Computed values

H/Si(110) (H-capped everywhere but the reacting site), band of the antisymmetric stretch of H bonded to two Si (one mode per cell) at the reacting site after the step SiH3* → SiH* + H2(g) (at two bonded surface atoms (Si-SiH3 and Si-H)), cell covering 1.3 square nanometres by r2SCAN+rVV10 (remark: not checked against measurements; this method's intensities are noisy on Si and Ge, and weak ones by twofold or more; the product may have lower forms) -> absolute IR intensity A per cell (E-field perpendicular to the surface) 57 km/mol
a-SiO₂ surface at a coverage of 4.1 OH/nm², band of the antisymmetric deformation of CH3 bonded to N (the higher in wavenumber of 2 such; 2 modes per cell) at the reacting site after the step O-H* + O-Hf(NEtMe)3* → (O)2Hf(NEtMe)2* + HNEtMe (earlier: Hf(NEtMe)4 binds at O-H and loses NEtMe as HNEtMe), cell covering 1.5 square nanometres by rev-vdW-DF2 (remark: not checked against measurements; one small patch, and a learned potential made the glass; the product may have lower forms) -> absolute IR intensity A per cell (E-field perpendicular to the surface) 5.8 km/mol